DFT results

Ti3Mn8Ga (P3m1), Hf on the Ti site (Hf_Ti) (next to 12 Mn and 4 Ti), substituted fraction x = 1/9 by r²SCAN -> lattice constant a 4.692 Å, lattice constant c 7.745 Å, mean distance from the doped site to its 16 nearest neighbours 2.823 Å, change in volume per atom 0.973 %